Simulation summary

When Co6 Rh1 Ru1 [Pmm2] is calculated with WC, the calculated band gap is 0.0 eV. When SrSiS3 [Pm-3m] is calculated with TM, the formation energy from the elements is -1.1 eV/atom. When La3IrCuNiAl3 [P-62m] is calculated with r2SCAN meta-GGA, the N(E) within ~0.4 eV of EF is 0.659 states/eV per atom. When Ge2 Nd1 Pd2 [I4/mmm] is calculated with DFT (PBEsol), the net magnetic moment μ is 0.7 μB per atom.